| Compound | Space group | Functional | Formation energy [eV/atom] |
|---|---|---|---|
| L21 ScAu2Al | - | r2SCAN | -0.75 |
| cubic Na2ZrBr6 | Fm-3m | PET-OMat-S (machine-learned potential) | -1.54 |